{"formula": "L12 LuAl3", "xc": "PW91", "Poisson's ratio (Hill)": 0.192, "polycrystalline longitudinal sound velocity [km/s]": 5.274, "polycrystalline transverse sound velocity [km/s]": 3.258, "Debye temperature from elastic wave velocities [K]": 405.0}